| compound | space group | case | theory | result | experiment |
|---|---|---|---|---|---|
| Ni₂AuCuSn₄ | #164 | - | GAM | electronic density of states near the Fermi level (within about 0.2 eV) 0.401 states/eV per atom | - |
| face-centered cubic thulium | - | - | PBEsol+SOC | electronic density of states near the Fermi level (within about 0.2 eV) 9.627 states/eV per atom; highest spin moment of any atom 1.015 μ_B; maximum absolute m_orb over all atomic sites 1.967 μ_B | Tm (phase not stated): ordered moment = 7 μB (for Tm, 4.2 K, 4 up 3 down antiphase structure, neutron diffraction) |
| LaAg₂Sn(101̄0) slab | #194 | 12.4 Å thick film | optB88-vdW | electronic density of states near the Fermi level (within about 0.2 eV) 0.612 states/eV per atom | - |
| CrNbCN(112̄0) slab | #160 | 4.6 Å thick film | HSE12s | electronic density of states near the Fermi level (within about 0.2 eV) 0.302 states/eV per atom; spin polarization near E_F 32.84 %; highest spin moment of any atom 2.658 μ_B | - |